Simulation summary

DFT (LDA) predicts that Ta₄AlGe (space group I422) has a density of states N(E) averaged over approximately E_F ± 0.2 eV of 0.619 states/eV per atom.

DFT-r2SCAN predicts that Nb₃MoSi₂Ge₂ (space group Pmm2) (remark: doubtful: it relaxed to a cell whose proportions differ from the given one's by over 8%) has a density of states N(E) averaged over approximately E_F ± 0.2 eV of 0.448 states/eV per atom.

rSCAN predicts that ZnNbF₆ (space group P312) (at p = 10 GPa) has a density of states N(E) averaged over approximately E_F ± 0.2 eV of 1.260 states/eV per atom.

optB86b-vdW predicts that CoAgInSe₃ (space group Cm) (remark: not the ground state) has a density of states N(E) averaged over approximately E_F ± 0.2 eV of 0.306 states/eV per atom, a spin polarization ratio near the Fermi energy of -44.05 % and a maximum spin magnetic moment on a single atom of 2.209 μB.

DFT-r2SCAN gives Zr₂RuSi₂ (space group Immm) (-1% uniaxial strain parallel to [001]) a density of states N(E) averaged over approximately E_F ± 0.2 eV of 0.519 states/eV per atom, a strain energy of 1.507 meV/atom and an applied uniaxial stress (σ > 0 for tension) of -2.922 GPa.

HISS predicts that Zr₃Pt₂LiZn₃ (space group P6̄2m) (lattice parameters set to Zr₃Pt₂PdZn₃ values) has a density of states N(E) averaged over approximately E_F ± 0.2 eV of 0.399 states/eV per atom.

DFT (LDA) predicts that BaAl2As2 (space group R-3m) has a density of states N(E) averaged over approximately E_F ± 0.2 eV of 0.101 states/eV per atom.

PBEsol+SOC gives CaMg₃La₂ (space group P4/mmm) a density of states N(E) averaged over approximately E_F ± 0.2 eV of 0.950 states/eV per atom.

r²SCAN+rVV10 predicts that Mo₂CuAl (space group P4/mmm) has a density of states N(E) averaged over approximately E_F ± 0.2 eV of 0.449 states/eV per atom and a Fermi-surface average of v_F of 5.962 10⁵ m/s.

optB88-vdW predicts that Zr₆C₂O (space group P3̄1m) has a density of states N(E) averaged over approximately E_F ± 0.2 eV of 0.950 states/eV per atom.

DFT-PBEsol predicts that TiVW₂N₂ (space group Imm2) has a density of states N(E) averaged over approximately E_F ± 0.2 eV of 0.485 states/eV per atom, a G_VRH of 160.3 GPa, a Hill-averaged Young's modulus of 406.7 GPa, a ħω_p (directional average) of 4.428 eV, a bulk resistivity × MFP, directional mean of 10.79 10⁻¹⁶ Ω m² and a ν_VRH of 0.269.

MS0 gives WC-type molybdenum mononitride (shear strain of +2.4% between the [112̄0] and [0001] directions) a density of states N(E) averaged over approximately E_F ± 0.2 eV of 0.530 states/eV per atom, a Fermi-surface average of v_F of 6.461 10⁵ m/s, a strain energy of 2.120 meV/atom and a shear stress τ of 2.937 GPa.